Computed values

PBEsol gives an isolated sheet of moly disulfide (both in-plane lattice constants changed by +1.2%) a mean distance to the nearest neighbour of 2.399 Å, a height between the outermost atoms of 3.092 Å, a shortest distance from S to its first shell of neighbours of 2.399 Å and a longest distance from S to its first shell of neighbours of 2.399 Å.